{"compound": "ZrNb₂O₇ (zirconium niobium oxide)", "space_group": "C2/c", "method": "DFT (r2SCAN)", "density ρ [g cm⁻³]": 5.21, "signed distance to the hull of all other phases (positive above) [meV per atom]": 18, "cohesive energy of the solid [eV atom⁻¹]": 6.97}
{"compound": "ScAl₄N₅ (scandium aluminum nitride)", "space_group": "R3m", "method": "DFT (r2SCAN)", "density ρ [g cm⁻³]": 3.43, "signed distance to the hull of all other phases (positive above) [meV per atom]": 103, "cohesive energy of the solid [eV atom⁻¹]": 5.88}